We ran PBE0-D3(BJ)//ωB97X-D3(BJ) on the gas-phase dissociative ionization e⁻ + SiH(OEt)3 → Si(OEt)3 + H⁺ + 2 e⁻ (remark: not checked against measurements) and found that its thermochemical threshold energy at 0 K is 17.55 eV.

We ran r2SCAN-D4//ωB97X-D3(BJ) on the gas-phase dissociative electron attachment e⁻ + AlMe3(SMe2) → AlMe2(SMe2)⁻ + CH3 (remark: not checked against measurements; a ground state's spin is unsure) and found that its thermochemical threshold energy at 0 K is 3.08 eV.

When the gas-phase ion-pair formation e⁻ + HfCp(OMe)3 → HfCp(OMe)2⁺ + OCH3⁻ + e⁻ is calculated with B2GP-PLYP-D3(BJ)//ωB97X-D3(BJ) (remark: not checked against measurements), the thermochemical threshold energy at 0 K is 9.01 eV.

We ran ωB97M-V//ωB97X-D3(BJ) on the gas-phase dissociative ionization e⁻ + GaH3(NMe3) → GaH3⁺ (as loosely held pieces) + NMe3 + 2 e⁻ (remark: not checked against measurements) and found that its thermochemical threshold energy at 0 K is 11.30 eV.

When the gas-phase dissociative ionization e⁻ + PFCl2 → PFCl⁺ + Cl + 2 e⁻ is calculated with B2GP-PLYP-D3(BJ)//ωB97X-D3(BJ) (remark: not checked against measurements), the thermochemical threshold energy at 0 K is 12.09 eV.

When the dissociative attachment of a free electron to AsHBr (gas phase, products AsH⁻ and Br) is calculated with r2SCAN-D4//ωB97X-D3(BJ) (remark: not checked against measurements), the thermochemical threshold energy at 0 K is 1.66 eV.

When the gas-phase dissociative ionization e⁻ + BHFCl → BHCl⁺ + F + 2 e⁻ is calculated with PBE0-D3(BJ)//ωB97X-D3(BJ) (remark: not checked against measurements), the thermochemical threshold energy at 0 K is 14.75 eV.

We ran r2SCAN-D4//ωB97X-D3(BJ) on the gas-phase ion-pair formation e⁻ + SiMe(CF3) → SiMe⁺ + CF3⁻ + e⁻ (remark: not checked against measurements) and found that its thermochemical threshold energy at 0 K is 8.55 eV.

When the ionizing electron–P(SiH3) collision yielding SiH3⁺ + P + 2e in the gas phase is calculated with r2SCAN-D4//ωB97X-D3(BJ) (remark: not checked against measurements), the thermochemical threshold energy at 0 K is 10.96 eV.

We ran PBE0-D3(BJ)//ωB97X-D3(BJ) on the electron-induced heterolytic cleavage YHCl2 → YHCl⁺ + Cl⁻ in the gas phase (remark: not checked against measurements) and found that its thermochemical threshold energy at 0 K is 8.16 eV.

We ran ωB97M-V//ωB97X-D3(BJ) on the gas-phase dissociative ionization e⁻ + Ru(allyl)Br(CO)2 → Ru(allyl)(CO)2 + Br⁺ + 2 e⁻ (remark: not checked against measurements) and found that its thermochemical threshold energy at 0 K is 14.23 eV.

When the gas-phase dissociative ionization e⁻ + AsCl2(NHMe) → AsCl(NHMe)⁺ + Cl + 2 e⁻ is calculated with ωB97M-V//ωB97X-D3(BJ) (remark: not checked against measurements), the thermochemical threshold energy at 0 K is 10.39 eV.

When the dissociative attachment of a free electron to TiOI (gas phase, products TiI⁻ and O) is calculated with PBE0-D3(BJ)//ωB97X-D3(BJ) (remark: not checked against measurements), the thermochemical threshold energy at 0 K is 5.71 eV.

When the gas-phase dissociative electron attachment e⁻ + Ge(dmamp) → Ge⁻ + dmamp (dmamp: 1-dimethylamino-2-methyl-2-propoxo) is calculated with ωB97M-V//ωB97X-D3(BJ) (remark: not checked against measurements), the thermochemical threshold energy at 0 K is 3.08 eV.

When the gas-phase dissociative electron attachment e⁻ + CF3CH2CHF2 → CHF2CH2⁻ (as loosely held pieces) + CF3 (parent molecule: 1,1,1,3,3-pentafluoropropane) is calculated with PBE0-D3(BJ)//ωB97X-D3(BJ) (remark: not checked against measurements), the thermochemical threshold energy at 0 K is 2.36 eV.

We ran PBE0-D3(BJ)//ωB97X-D3(BJ) on the dissociative attachment of a free electron to WOS2 (gas phase, products WOS⁻ and S) (remark: not checked against measurements) and found that its thermochemical threshold energy at 0 K is 2.36 eV.

When the electron-induced dipolar dissociation of gaseous Mo(CO)2(NO) into Mo(CO)2⁺ and NO⁻ is calculated with CCSD(T)//ωB97X-D3(BJ) (remark: not checked against measurements; some of this molecule's thresholds have a large triples correction; spin-contaminated), the thermochemical threshold energy at 0 K is 9.65 eV.

When the SCl + F⁻ channel of DEA to gaseous SFCl is calculated with CCSD(T)//ωB97X-D3(BJ) (remark: not checked against measurements), the thermochemical threshold energy at 0 K is 0.14 eV.

We ran r2SCAN-D4//ωB97X-D3(BJ) on the gas-phase dissociative ionization e⁻ + SiHF3 → SiF3⁺ + H + 2 e⁻ (remark: not checked against measurements) and found that its thermochemical threshold energy at 0 K is 13.29 eV.

When the gas-phase dissociative electron attachment e⁻ + Ga(allyl)2 → Ga(allyl) + allyl⁻ is calculated with ωB97M-V//ωB97X-D3(BJ) (remark: not checked against measurements), the thermochemical threshold energy at 0 K is 0.07 eV.

We ran ωB97M-V//ωB97X-D3(BJ) on the gas-phase dissociative ionization e⁻ + ZrCl3(StBu) → ZrCl2(StBu) + Cl⁺ + 2 e⁻ (remark: not checked against measurements) and found that its thermochemical threshold energy at 0 K is 17.94 eV.

We ran B2GP-PLYP-D3(BJ)//ωB97X-D3(BJ) on the gas-phase dissociative ionization e⁻ + MoMe(CO)2 → Mo(CO)2 + CH3⁺ + 2 e⁻ (remark: not checked against measurements; a ground state's spin is unsure) and found that its thermochemical threshold energy at 0 K is 12.34 eV.

When HfBr2⁺ formation from gas-phase HfBr3 (e⁻ + HfBr3 → HfBr2⁺ + Br + 2e⁻) is calculated with CCSD(T)//ωB97X-D3(BJ) (remark: not checked against measurements), the thermochemical threshold energy at 0 K is 11.92 eV.

When the gas-phase dissociative electron attachment e⁻ + ZrEtCl2 → ZrCl2 + C2H5⁻ is calculated with CCSD(T)//ωB97X-D3(BJ) (remark: not checked against measurements), the thermochemical threshold energy at 0 K is 3.26 eV.